DFT results

We ran MN15-L on Sc₂In₃AlN₆ in P31m, #157 (remark: doubtful) and found that its extinction coefficient κ (λ = 589 nm) is 0.198.